Calculated properties

| compound | case | method | remark | energy separation of filled and empty bands in the doped crystal at the calculated k-points [eV] |
|---|---|---|---|---|
| AlSb:Ge (F-43m, N_Ge = 2.7×10²⁰ cm⁻³, 1.56% of Al sites) | neutral dopants in a periodic supercell, lattice constants fixed at the undoped r2SCAN+rVV10 values, without SOC | LAK on r²SCAN geometries | not checked against measurements; a negative gap means that bands overlap | -0.020 |
| GaSb (F-43m) with B on 3.12% of the Ga sites (5.5×10²⁰ cm⁻³) | periodic array of neutral dopants, at the undoped r2SCAN+rVV10 lattice, no spin-orbit coupling | TASK on r²SCAN geometries | not checked against measurements; other states lie between the host-like edges | 0.723 |
| SiGe:Se (F-43m, N_Se = 3.7×10²⁰ cm⁻³, 1.56% of Ge sites) | neutral dopants arranged periodically in an ordered alloy, fixed undoped r2SCAN cell, without spin-orbit interaction | DFT (r2SCAN) | not checked against measurements; its carriers are neither clearly free nor bound | 0.006 |
| MgZnO₂ (Pmc2₁) with 12.5% Si substitution for Zn (2.6×10²¹ cm⁻³) | ordered alloy, neutral dopant supercell, cell not relaxed after doping (undoped r2SCAN lattice), m site, no spin-orbit | HSE06 on r²SCAN geometries | not checked against measurements; the host is distorted throughout the cell | 2.182 |
| InAlP₂ in the P-4m2 structure with 3.12% substitution of In by C (3.4×10²⁰ cm⁻³) | ordered alloy, neutral dopant supercell, cell not relaxed after doping (undoped r2SCAN lattice), m site, no spin-orbit | DFT (r2SCAN) | not checked against measurements; another form is close in energy, and other methods may prefer it; other states lie between the host-like edges | 0.963 |
| diamond (Fd-3m) with 1.56% of the C atoms replaced by Si (2.8×10²¹ cm⁻³) | periodically repeated neutral dopants, lattice constants fixed at the undoped r2SCAN values, no SOC | LAK on r²SCAN geometries | not checked against measurements; other states lie between the host-like edges | 4.500 |
| Ce-doped Zn₂SnO₄ (P₄₁₂₂), 25% Ce_Sn, 3.1×10²¹ cm⁻³ | periodically repeated neutral dopants, lattice constants fixed at the undoped r2SCAN values, no SOC | TASK on r²SCAN geometries | not checked against measurements; other states lie between the host-like edges | 2.406 |
| In2O3 (Ia-3) with Tl on 1.56% of the In sites (4.8×10²⁰ cm⁻³) | periodic array of neutral dopants, site beside 6 O, at the undoped r2SCAN lattice, site symmetry 2, no spin-orbit coupling | DFT (r2SCAN) | not checked against measurements; another form is close in energy, and other methods may prefer it; other states lie between the host-like edges | 1.557 |
| P-3m1 HfS₂ doped with 3.1×10^20 cm^-3 Nb on Hf sites (2.08% substitution) | bulk layered crystal, periodic array of neutral dopants, at the undoped r2SCAN+rVV10 lattice, site symmetry 2/m, no spin-orbit coupling | LAK on r²SCAN+rVV10 geometries | not checked against measurements; another form is close in energy, and other methods may prefer it; other states lie between the host-like edges | 0.494 |